Formula & Symmetry & Functional & Result \\
\hline
tetragonal zircon BiVO4 & I41/amd & DFT-HSE06 & computed min. direct gap 3.70 eV \\
Al2SnO5 & Cmcm & DFT-r2SCAN & V/N 10.9 A^3/atom \\